BiK2F8 (C2/m, No. 12); r²SCAN; NN Bi–F separation 1.99 Å; F–F nearest-neighbor distance 1.99 Å; NN K–F separation 2.57 Å
Mg2Pd5Au2 (C2/m); r²SCAN; L* 81; color coordinate a* 0.00; CIELAB b* 4; C* value in CIELAB color space 4
GaZnAu3Ag (P21/m, No. 11); r²SCAN; Ag-4d N(E_F) per eV per Ag atom 0.046; Au-5d N(E_F) per eV per Au atom 0.072; Zn-3d N(E_F) per eV per Zn atom 0.006; Ga-4s N(E_F) per eV per Ga atom 0.14; Ga-4p N(E_F) per eV per Ga atom 0.38
IrW2B2 (Immm, No. 71), Ir-193 Moessbauer spectrometry; r²SCAN; Ir isomer shift relative to Ir metal 0.49 mm/s
MnSr2BaS4 (Cmcm, No. 63); r²SCAN+rVV10; pressure derivative of the band gap -56.1 meV/GPa; calculated volume deformation potential of the band gap a_V 2.80 eV; calculated direct-gap volume deformation potential a_V 2.80 eV; normalized volume derivative of the magnetic moment, (V/M)(dM/dV) 0.09; K 50.0 GPa
C12H14B2F8N2 (P21/c, No. 14); r²SCAN+rVV10; C 2p electron count per atom (filled states) 2.9; DOS-weighted average of E − E_VBM over occupied C 2p states -4.26 eV; H 1s electron count per atom (filled states) 0.7; DOS-weighted average of E − E_VBM over occupied H 1s states -5.05 eV; B 2p electron count per atom (filled states) 0.8; DOS-weighted average of E − E_VBM over occupied B 2p states -5.28 eV
Rh3TmB (Pm-3m, No. 221); r²SCAN; average volume of thulium atoms by Bader partitioning 13.4 Å^3; average volume of rhodium atoms by Bader partitioning 17.1 Å^3; average volume of boron atoms by Bader partitioning 6.3 Å^3
IrRhV (Cmcm, No. 63); r²SCAN; volume-specific absorption cross-section σ_abs/V of a small sphere in H₂O (400–700 nm) 6.5 μm²/μm³; volume-specific absorption cross-section σ_abs/V of a small sphere in H₂O (700–1350 nm) 2.9 μm²/μm³
inverse Heusler GaNiMn2 (F-43m, No. 216); r²SCAN; normalized volume derivative of the magnetic moment, (V/M)(dM/dV) 0.68; K 121 GPa
FeCu5Au6 (Immm); r²SCAN; cell volume per atom 14.7 Å³ per atom
Al2MnTi (P4/mmm, No. 123); r²SCAN; L* 76; color coordinate a* 0.00; CIELAB b* 4; C* value in CIELAB color space 4
AlZnBaF7 (P21/c, No. 14); r²SCAN; bulk modulus B_0 71 GPa